First-principles data

Compound; Space group; Case; Functional; Vacuum work function [eV]
Fe8Co2Si; C2/m; (20-1) surface; r²SCAN; 4.75
Ce2CoSi2 (10-1) surface; C2/m; -; r²SCAN; 2.77
Zr5Si3B; P63/mcm; (10-11) surface; r²SCAN; 3.20
MgZr3; Pm-3n; (100) surface; r²SCAN; 3.62
MnCo5Al4 (110) surface; P4/mmm; -; r²SCAN; 4.92
NaCl-type tin antimonide (110) surface; -; -; r²SCAN; 4.52
Cu6AgGa6 (031) surface; Immm; -; r²SCAN; 4.47
La4Cu2O (101) surface; I4/mmm; -; r²SCAN; 2.60
SrPd3Zn2; P6/mmm; (21-30) surface; r²SCAN; 3.40
CaTa2Al4; I4/mmm; (100) surface; r²SCAN; 4.30
PrAg2Si2; I4/mmm; (101) surface; r²SCAN; 2.66
Hf2Zr2C3 (001) surface; C2/m; -; r²SCAN; 3.06